{"compound": "TaCl₅ on clean Al(111)", "system": "coverage 0.91 per nm², intact", "method": "vdW-DF2", "remark": "the slab relaxes otherwise than in r2SCAN+rVV10", "shortest Ta-Al bond length between adsorbate and surface [angstrom]": 2.76}